DFT results

MgLaSi₂ (space group I4₁/amd); r²SCAN; near-Fermi-level density of states (DOS, window half-width ≈ 0.4 eV) 0.240 states/eV per atom
CaCu2Si (space group P63/mmc), Pt substituting for Cu, 1 in 16; HSE12s; near-Fermi-level density of states (DOS, window half-width ≈ 0.4 eV) 0.274 states/eV per atom
Cr5B2Ge (space group I4/mcm), neutral C interstitial, 32-atom cell, from the pure elements; LDA (remark: doubtful: it includes the strain energy of another functional's geometry); formation energy E_f 1.30 eV
In₆P₂As₃Sb (space group P2/m); LDA; near-Fermi-level density of states (DOS, window half-width ≈ 0.4 eV) 0.485 states/eV per atom
TiVO₃ (space group R3c); AM05 (remark: not the ground state); largest atomic spin magnetic moment 1.952 Bohr magnetons
HfSn₃S₆Se₂ (space group Pm), neutral Se vacancy (site 2 of 2), 24-atom cell; r2SCAN+D3(BJ); mean outward relaxation of the nearest neighbours around the defect 0.025 Å; maximum host-atom displacement 0.522 Å
Tl₂PdClBr₃ (space group Amm2); r²SCAN; average electron effective mass 0.75 m_e
CaZn₄Al₂ (101) (space group I4/mmm), 4.1 Å film; r2SCAN+D3(BJ)-ATM; specific surface energy 1.13 J/m^2
Pt₂In₃ (space group P3̄m1), Ir replacing In (6-fold site), 1 in 18; r²SCAN; near-Fermi-level density of states (DOS, window half-width ≈ 0.4 eV) 0.324 states/eV per atom
Pd4AuSn (space group C2/m), (110) surface, 14.2 Å film; PBEsol; near-Fermi-level density of states (DOS, window half-width ≈ 0.2 eV) 0.480 states/eV per atom
TaRh2Ni (space group I4/mmm), (100) surface, 5.8 Å film; r²SCAN; near-Fermi-level density of states (DOS, window half-width ≈ 0.2 eV) 0.865 states/eV per atom
ordered Pt₂Ge₀.₅Si₀.₅ (space group P4/mmm), neutral Pt on the Ge site, 24-atom cell, from the pure elements; BEEF-vdW; formation energy E_f 1.96 eV
ZnV2O6 (space group Amm2), (110) surface, 5.6 Å film; PBEsol; specific surface energy 0.43 J/m^2
TaSnS₃Se (space group P3m1), Cl replacing S (site 2 of 3), 1 in 12; LDA (remark: doubtful: it includes the strain energy of another functional's geometry); substitution energy E_sub -0.15 eV
Sc₂InN₃ (010) (space group C2/c), 9.6 Å film; PBEsol; specific surface energy 2.15 J/m^2
C15 Mg₂Th, K replacing Th, 1 in 8; HSE06; substitution energy E_sub 1.35 eV
Y₂Cr₂CSi₂ (space group C2/m); PBEsol; near-Fermi-level density of states (DOS, window half-width ≈ 0.2 eV) 0.405 states/eV per atom; isotropic shear modulus μ (Hill approximation) 84.40 GPa; E_Hill 211.8 GPa; ν (Hill average) 0.255; polycrystalline P-wave velocity 6.926 km s⁻¹; isotropic aggregate V_S 3.972 km s⁻¹
SrMg2O3 (space group Immm), (100) surface, 10.0 Å film; optB88-vdW; electron affinity (EA) 1.78 eV
NbSn₃S₇Se (space group P3m1), Sb replacing Se, 1 in 4; r2SCAN+D3(BJ); near-Fermi-level density of states (DOS, window half-width ≈ 0.4 eV) 0.181 states/eV per atom
Cd₃Se₂Te (space group I4̄m2); HSE06; computed bandgap 1.34 eV
Sr₄O₃ (space group P4̄3m); N12; bulk modulus 44 GPa
VPt₂Se₄Te₂ (space group C2/m), S replacing Te, 1 in 6; r²SCAN; near-Fermi-level density of states (DOS, window half-width ≈ 0.4 eV) 0.334 states/eV per atom; spin polarization near the Fermi level 44.06 %; net magnetic moment of the simulation cell (spin only) 3.727 Bohr magnetons; largest atomic spin magnetic moment 1.730 Bohr magnetons
FePtPdCu (space group I4̄m2), neutral Pd on the Pt site, 32-atom cell; LDA; near-Fermi-level density of states (DOS, window half-width ≈ 0.4 eV) 0.713 states/eV per atom; spin polarization near the Fermi level -53.52 %; net magnetic moment of the simulation cell (spin only) 30.54 Bohr magnetons; largest atomic spin magnetic moment 3.082 Bohr magnetons
B2 ScPd, Au replacing Pd, 1 in 16; optB88-vdW; near-Fermi-level density of states (DOS, window half-width ≈ 0.4 eV) 0.753 states/eV per atom